Simulation summary

crystal, system, functional, remark, result
aqueous-phase B–O bond breaking in the B(OH)F-OSi(OH)3 borosilicate-glass cluster model by HF and H3PO4, "associative mechanism, 3 additional explicit waters, preformed etchant complex at 1 mol/L", ωB97M-V/C-PCM//B3LYP-D4, "this method missed its lab check; the change with temperature is unreliable; rough, as its top isn't a saddle", log10(k_Eyring/s⁻¹) per bond at 80 °C with 1 mol/L pre-associated etchant 6.1; log10(k_Eyring/s⁻¹) per bond at 160 °C with 1 mol/L pre-associated etchant 5.3
"aqueous scission of the Si-Si bond in SiH2-Si by HF2⁻ together with NH4⁺ on the edge of a 10-atom silicon cage terminated with H, a cluster model of Si (100)", "associative mechanism, 3 additional explicit waters, preformed etchant complex at 1 mol/L", LC-ωPBE-D3(BJ)/SMD//B3LYP-D4, "this method missed its lab check; the change with temperature is unreliable; rough, as its top isn't a saddle; B3LYP-D4 and ωB97M-V disagree, so the saddle may be misplaced", log10(k_Eyring/s⁻¹) per bond at 80 °C with 1 mol/L pre-associated etchant -7.6